DFT results

AgAl$_{5}$Ga in P4/mmm, tetragonal, neutral Ga vacancy, cell size N$_{atoms}$ = 28; r2SCAN; density of states within about 0.4 eV of the Fermi level 0.406 states/eV per atom
CaHg$_{2}$ in P6/mmm, hexagonal; HSE03; density of states within about 0.4 eV of the Fermi level 0.405 states/eV per atom
Ba$_{8}$Pt$_{4}$Sr in P$\bar{1}$, triclinic, neutral C at an interstitial site, cell size N$_{atoms}$ = 26; AM05; density of states within about 0.4 eV of the Fermi level 0.589 states/eV per atom
Al$_{9}$Ca$_{2}$Y in R$\bar{3}$m, rhombohedral, neutral Ca-on-Al antisite defect (site 2 of 3), cell size N$_{atoms}$ = 48; r2SCAN; density of states within about 0.4 eV of the Fermi level 0.396 states/eV per atom